Simulation summary

[r2SCAN] HfZr4MoN6 (space group Pm): lattice constant a = 3.121 Å, b = 5.525 Å, unit-cell parameter c = 8.227 Å
[r2SCAN] Cd3ZnSe2Te2 (space group Pm), I substituting for Se (next to 3 Cd and 1 Zn), 1 in 8: lattice constant a = 7.328 Å, b = 4.447 Å, unit-cell parameter c = 7.681 Å, ⟨d⟩ from the doped site to its 4 NNs = 3.031 Å, ΔV_atom/V_atom = 3.325 %
[r2SCAN] Ta3Ru4Al (space group R-3m), Mn substituting for Ta (8-fold site), 1 in 12: lattice constant a = 4.385 Å, unit-cell parameter c = 21.60 Å, ⟨d⟩ from the doped site to its 8 NNs = 2.713 Å, ΔV_atom/V_atom = -0.655 %
[rVV10] MoS3TeV (space group P3m1): lattice constant a = 3.314 Å, unit-cell parameter c = 25.26 Å
[r2SCAN] AsPd2PtSr (space group C2/m), lanthanum replacing strontium, 1/6 substitution: lattice constant a = 8.400 Å, b = 8.398 Å, unit-cell parameter c = 5.552 Å, ⟨d⟩ from the doped site to its 16 NNs = 3.324 Å, ΔV_atom/V_atom = -0.018 %
[r2SCAN] Co5Fe (space group R32): lattice constant a = 4.285 Å, unit-cell parameter c = 12.28 Å
[r2SCAN] IrMgPtZn (space group F-43m), palladium replacing platinum, 1/8 substitution: lattice constant a = 6.112 Å, ⟨d⟩ from the doped site to its 8 NNs = 2.641 Å, ΔV_atom/V_atom = -0.006 %
[r2SCAN] BaCa4Mg (space group P4/mmm): lattice constant a = 4.135 Å, unit-cell parameter c = 14.98 Å
[r2SCAN] InS (space group Pnnm), Mn substituting for In, 1 in 16: lattice constant a = 4.534 Å, b = 10.76 Å, unit-cell parameter c = 3.973 Å, ⟨d⟩ from the doped site to its 4 NNs = 2.507 Å, ΔV_atom/V_atom = -2.429 %
[r2SCAN] BaMgCu (space group P4/nmm): lattice constant a = 4.360 Å, unit-cell parameter c = 9.575 Å
[HSE06] GeMg2O6Si (space group P2_1/c): lattice constant a = 4.851 Å, b = 5.023 Å, unit-cell parameter c = 8.550 Å, ρ = 4.740 g/cc, mean distance to the closest neighbouring atom = 1.846 Å, β (conventional cell) = 124.4 °
[r2SCAN] Co3Ge4RuSr2 (space group C222): lattice constant a = 5.760 Å, b = 5.761 Å, unit-cell parameter c = 10.80 Å
[r2SCAN] Al3Ga3N7Sc (space group Cm), zinc replacing aluminum (site 2 of 3), 1/9 substitution: lattice constant a = 10.55 Å, b = 3.191 Å, unit-cell parameter c = 9.549 Å, ⟨d⟩ from the doped site to its 4 NNs = 2.028 Å, ΔV_atom/V_atom = 0.716 %
[r2SCAN] MgYRh2Sn2 (space group C2/m): lattice constant a = 7.696 Å, b = 4.449 Å, unit-cell parameter c = 7.036 Å, ρ = 7.670 g/cc, mean distance to the closest neighbouring atom = 2.758 Å, average distance from Sn to its 4 nearest neighbors = 2.669 Å
[r2SCAN] ordered Hf0.5Ti1.5C (space group P6_3/mmc): lattice constant a = 3.073 Å, unit-cell parameter c = 20.02 Å
[r2SCAN] LaPRh (space group P6_3/mmc), selenium replacing phosphorus, 1/8 substitution: lattice constant a = 4.152 Å, unit-cell parameter c = 8.338 Å, ⟨d⟩ from the doped site to its 3 NNs = 2.515 Å, ΔV_atom/V_atom = 0.668 %